Calculated properties

[binary-encounter-Bethe (BEB) theory on Hartree-Fock orbitals with an ωB97M-V threshold] gaseous Ti(SiCl3)Cl3, name: trichloro(trichlorosilyl)titanium (remark: not checked against measurements; Hartree-Fock's electronic state may differ from DFT's): 70 eV total electron ionisation (EI) cross-section = 22.7 Å², 100 eV total electron ionisation (EI) cross-section = 22.0 Å², 200 eV total electron ionisation (EI) cross-section = 17.3 Å², 500 eV total electron ionisation (EI) cross-section = 10.0 Å², 1000 eV total electron ionisation (EI) cross-section = 6.03 Å²
[HSE06 (partly with r2SCAN force constants) + T-matrix and Boltzmann transport] zinc-blende InP, Si replacing P (Si_P), defect charge -1, carrier-phonon scattering not included (remark: the same calculation in r2SCAN missed its lab check on dopants that give free carriers; the defect's scattering is probably a little low; the change in the bonds probably reaches beyond the atoms calculated): defect concentration at which κ_latt(300 K) is 10% below its defect-free value = 3.4e+19 cm⁻³, defect concentration at which κ_latt(300 K) is 50% below its defect-free value = 5.6e+20 cm⁻³
[r2SCAN+rVV10//rev-vdW-DF2] elementary step CCH₂CHC* + * → CCHCHC* + H* on Ir(111) (remark: the same calculation in rev-vdW-DF2 missed its lab check): forward activation barrier from the adsorbed reactant = 0.75 eV
[RPBE on rescaled rev-vdW-DF2 geometries] Ta_Si in CoSi(100) (Co/Si-terminated, site depth 0.6 Å) (remark: the same calculation in rev-vdW-DF2 missed its lab check on pure metals): ΔE_seg (this site minus the equivalent site at 4.4 Å depth) = -0.40 eV
[RPBE-D3//r2SCAN+rVV10] OH/fluorinated rutile-SnO₂(110) (F_t 4.7 nm⁻², F_br 4.7 nm⁻²), adsorbed as the whole molecule, 0.78 per square nanometre (remark: not checked against measurements; depends on the slab's thickness): binding energy to the surface (negative if bound) = -0.27 eV
[harmonic transition-state theory on optB88-vdW//rev-vdW-DF2] CH₃CHCH* dissociation to CH₂CHCH* + H* on Ni-terminated δ-Ni₂Si(100) (cell axes ordered b < a < c) (remark: the same calculation in rev-vdW-DF2 missed its lab check on barriers): log10(kf/s⁻¹) at 200 °C = 3.5, log10(kf/s⁻¹) at 300 °C = 5.0, log10(kf/s⁻¹) at 400 °C = 6.1, log10 of the reverse rate constant in s⁻¹ at 300 °C, per site at unit coverages = 8.5
[HSE06-D3//r2SCAN+rVV10] adsorption system of SiBr₄ on hydroxylated ZrO₂(1̄11) (monoclinic phase), 4.5 bridging OH nm^-2, adsorbed as the whole molecule, 0.75 per square nanometre (remark: not checked against measurements; partly dissociated, with a bond stretched by over 18%; a bond of the surface opens): binding energy to the surface (negative if bound) = -2.82 eV
[binary-encounter-Bethe (BEB) theory on Hartree-Fock orbitals with an ωB97M-V threshold] gaseous GeHBr2, name: dibromogermyl radical (remark: not checked against measurements): peak value of the total electron ionisation cross-section Q_ion = 11.6 Å², electron ionization (EI) cross-section peak energy = 60 eV
[LDA] In-substituted wurtzite AlN (33.3% cation-site substitution), (0001) film, εxx = εyy = -2%, single SQS cell (Al₃₂In₁₆N₄₈), single ferroelectric domain (remark: the same calculation in r2SCAN+rVV10 missed its lab check): d33,eff of a clamped film along the film normal = 2.77 pm/V
[r2SCAN-D4/SMD//B3LYP-D4 with no outer waters and a literature proton hydration energy] aqueous half-reaction [Ti(OH)4(H2O)2] + e⁻ ⇌ [Ti(OH)4(H2O)]⁻ + H2O (remark: the same calculation in ωB97M-V/SMD missed its lab check; the method's mean absolute error on like measurements is 0.26 V): standard electrode potential relative to the standard hydrogen electrode (SHE) = -1.62 V
[rev-vdW-DF2//r2SCAN+rVV10] Rh(111) with 1.0×10¹⁴ cm⁻² Cl adsorbed on the terrace, etch step *Rh + *Cl → RhCl(g) (the Rh is an adatom, and takes Cl from the terrace), surface unit cell of 0.99 nm² (remark: not checked against measurements; its electronic state is in doubt; r2SCAN+rVV10's magnetism here may be an artefact; the open-shell product is less sure): overall barrier including desorption (largest rise from any state to a later one) = 4.36 eV
[ωB97M(2)//PBE0-D3(BJ)] gas-phase reaction [AlBr3]2 → 2 AlBr3: enthalpy of dissociation at 298 K = 113.7 kJ/mol